First-principles data

Compound & Symmetry & Method & Remark & K/G & Longitudinal acoustic velocity [km s⁻¹] & Transverse elastic wave velocity v$_t$ [km s⁻¹] & Mean sound speed [km s⁻¹] & Debye temperature [K] & κ$_{min}$ [W/(m·K)] \\
\hline
Ca4CuIn12 & Im-3m & r2SCAN meta-GGA & metallic, and in good metals electrons carry most of the heat & 2.03 & 3.51 & 1.92 & 2.14 & 218 & 0.48 \\
Heusler Ir$_2$MnAl & Fm$\bar{3}$m, no. 225 & r2SCAN meta-GGA & metallic, and in good metals electrons carry most of the heat & 2.14 & 5.22 & 2.80 & 3.13 & 389 & 1.1 \\
tetragonal WZnAl$_2$ & I4/mmm, no. 139 & r2SCAN meta-GGA & metallic, and in good metals electrons carry most of the heat & 1.38 & 6.14 & 3.73 & 4.12 & 502 & 1.3 \\
K3SmAs2S8 & C2/c & r2SCAN+rVV10 & - & 1.80 & 3.37 & 1.91 & 2.12 & 210 & 0.44 \\